Calculated properties

tetragonal Pt2Si, Re substituting for Si, 1 in 8 / HSEsol / density of states within about 0.4 eV of the Fermi level: 0.243 states/eV per atom / spin polarisation near the Fermi level: 5.57 % / net spin moment of the cell: 2.15 μB / largest spin moment on one atom: 1.608 μB
W2InKO8 (space group No. 164), neutral O vacancy defect (1-fold site), 36-atom cell / HSE06 hybrid DFT (remark: doubtful) / calculated widest gap near the Fermi level: 3.210 eV
Sc2Pd4ZnIn (space group R-3m) / HSE12s / density of states within about 0.4 eV of the Fermi level: 0.417 states/eV per atom
Al2SiGeO6 (space group No. 157) / HSE06 hybrid DFT / volume: 11.2 Å³/atom
NaICl2 (space group No. 166), neutral I-on-Na antisite, 28-atom cell / r2SCAN meta-GGA / mean outward shift of the defect site's first shell of neighbours: 0.500 Å / largest shift of a host atom: 0.879 Å
NaAuC2 (space group P4/mmm), (110) surface, 13.1 Å film / r2SCAN meta-GGA / electron affinity: 4.03 eV
La2SbSe (space group No. 123), neutral Se vacancy defect, 32-atom cell / r2SCAN meta-GGA / density of states within about 0.4 eV of the Fermi level: 0.492 states/eV per atom
CuSn3O4 (space group No. 38), atomically thin sheet, 1 layer / r2SCAN+rVV10 (remark: doubtful) / work function: 4.76 eV